When Y6BiO12 (space group R-3) (-0.8% uniaxial strain along [0001]) is calculated with r²SCAN-L, the calculated band gap is 0.00 eV.
We ran DFT (LDA) on Zn$_{3}$Se$_{2}$Te (space group #44) and found that its formation energy is -0.56 eV per atom.
We ran RPA@r²SCAN on strontium triarsenide (space group #12) and found that its formation energy is -0.67 eV per atom.
When La3O4I (space group P4/mmm) is calculated with PET-MAD-S 1.6 (machine-learned potential), the bulk modulus is 65 GPa.
We ran rigid-ion Morse (force field) on manganese metasilicate (space group #148) (biaxial ε$_{∥}$ = +1.6%, (0001) plane) (remark: without LO-TO splitting) and found that its highest zone-center phonon is 889 cm⁻¹.
We ran hybrid DFT (HSE06) on Sc3ZnN (space group P63/m) and found that its calculated band gap is 0.00 eV.
When InK$_{2}$RbCl$_{4}$ (space group #10) ((001) biaxial strain, ε$_{∥}$ = +1.5%, ε$_{⊥}$ = 0) is calculated with DFT-PBEsol (remark: without LO-TO splitting), the highest zone-center phonon is 141 cm⁻¹.
We ran DFT-PBEsol on ZnCdMg$_{2}$O$_{4}$ (space group #160) and found that its calculated smallest direct gap is 1.482 eV.
When unstrained SiC (2H, P63mc) is measured, the band gap is 3.2 eV. We ran hybrid DFT (HSE06) on 2H-SiC (space group P63mc) (+1.2% uniaxial strain along [1-100]) and found that its calculated band gap is 3.24 eV.
When CsHO (space group Cmc21) is calculated with DFT (r2SCAN), the lattice constant a is 4.331 Å, the lattice constant b is 11.41 Å, the lattice constant c is 4.500 Å, the density is 4.477 g/cm³, the mean distance to the nearest neighbour is 1.642 Å and the shortest distance from H to its first shell of neighbours is 0.971 Å.
When BiRb$_{2}$CsF$_{6}$ (space group #146) (biaxial ε$_{∥}$ = -1%, (0001) plane) is calculated with DFT (r2SCAN), the energy relative to the unstrained cell is 0.684 meV/atom and the mean in-plane stress, positive in tension is -0.455 GPa.
We ran optB88-vdW on In$_{4}$Sr$_{3}$ (space group #71) (remark: doubtful: it includes the strain energy of another functional's geometry) and found that its formation energy is -0.47 eV per atom.
When RuPt (space group #166) is calculated with DFT (r2SCAN), the density of states within about 0.2 eV of the Fermi level is 1.341 states/eV per atom, the mean Fermi velocity is 4.528 10⁵ m/s, the Drude plasma energy (mean over directions) is 8.263 eV, the Drude plasma energy (in the basal plane) is 8.158 eV, the Drude plasma energy (along c) is 8.468 eV and the resistivity times mean free path, ρλ (mean over directions) is 4.139 10⁻¹⁶ Ω m².
When Pt$_{2}$PdSb$_{2}$ (space group #166) (uniaxial [1$\bar{1}$00] strain of -2%) is calculated with DFT-PBEsol, the lowest optical phonon at the zone centre (negative if imaginary) is 74.58 cm⁻¹.
We ran DFT-PBEsol on Co$_{4}$AlTi (space group #216) and found that its volume is 11.6 Å³ per atom.
When ordered ZnSe$_{0.5}$Te$_{0.5}$ (space group #156) is calculated with DFT (r2SCAN), the lattice constant a is 4.160 Å, the lattice constant c is 6.841 Å, the density is 5.464 g/cm³, the mean distance to the nearest neighbour is 2.506 Å and the shortest distance from Zn to another atom is 2.456 Å.
We ran DFT (LDA) on GaTi$_{3}$B (space group #221) (remark: without LO-TO splitting) and found that its highest zone-center phonon is 747 cm⁻¹.
When Ni$_{2}$TiSi$_{2}$ (space group #139) is calculated with DFT-PBEsol, the formation energy is -0.71 eV per atom.
We ran DFT-PBEsol on GaInNi$_{4}$Ti$_{6}$ (space group #139) and found that its longitudinal speed of sound in a polycrystal is 5.563 km/s, its transverse speed of sound in a polycrystal is 2.688 km/s and its elastic Debye temperature is 369.9 K.
We ran DFT (LDA) on Mg3Zn3S2Se2Te2 (space group P1) (remark: doubtful: it includes the strain energy of another functional's geometry) and found that its energy of mixing from Zn3SSeTe and Mg3SSeTe in the Cm structure is 32.95 meV/atom.
When Mg2CdZn2Se5 (space group R3m) is calculated with PET-OMat-S (machine-learned potential) (remark: without LO-TO splitting), the highest zone-center phonon is 311 cm⁻¹.
We ran SevenNet-l3i5+D3(BJ) (machine-learned potential) on GaIn$_{4}$P$_{2}$Sb$_{3}$ (space group #160) (biaxial ε$_{∥}$ = +1%, (0001) plane) and found that its lowest optical phonon at the zone centre (negative if imaginary) is 20.86 cm⁻¹.
We ran optPBE-vdW on AuAgIn4 (space group P4/mmm) and found that its volume is 25.7 Å³ per atom.
We ran DFT (LDA) on ScYF$_{6}$ (space group #225) and found that its shear modulus (Hill average) is 37.08 GPa, its Young's modulus (Hill average) is 98.39 GPa, its elastic constant C11 is 252.2 GPa, its elastic constant C12 is 15.91 GPa and its elastic constant C44 is 12.47 GPa.